First-principles data

## the reaction RuH(PF3)* → Ru(PF3)* + H* on Al/Ru-terminated RuAl(110)
harmonic transition-state theory on r2SCAN+rVV10//rev-vdW-DF2 results
remark: the same calculation in rev-vdW-DF2 missed its lab check on barriers; the barrier may be far too high, as the path may not begin at the reactant's lowest pose; the slab's lower magnetic state isn't used
log10 of the site-normalized backward rate constant in s⁻¹ at unit coverages, 300 °C: 11.0

## SiH2I2* → SiH2I* + I* step on Ni/Si-terminated NiSi(111) carrying 1.9 preadsorbed acetylacetonate (acac) ligands per nm², 1.54 nm² cell, acac: acetylacetonate
harmonic transition-state theory on RPBE//rev-vdW-DF2 results
remark: no saddle was found on the path
log10 of the site-normalized backward rate constant in s⁻¹ at unit coverages, 300 °C: 1.9

## cyclo[CH(O)CHCHCH2CHCH]* + O* → cyclo[CH(O)CHCHCHCHCH]* + OH* on Rh(100)
harmonic transition-state theory on r2SCAN+rVV10//rev-vdW-DF2 results
remark: the same calculation in rev-vdW-DF2 missed its lab check on barriers; a lower minimum than the products' lies just after the saddle
log10 of the site-normalized backward rate constant in s⁻¹ at unit coverages, 300 °C: -0.8

## reaction Ru(EtCp)* → Ru(cyclo[C(CHCH3)CHCHCHCH])* + H* on Ru(0001)
harmonic transition-state theory on RPBE//rev-vdW-DF2 results
remark: an adsorbate's ring lies on the surface, and has nearly left its metal
log10 of the site-normalized backward rate constant in s⁻¹ at unit coverages, 300 °C: 11.4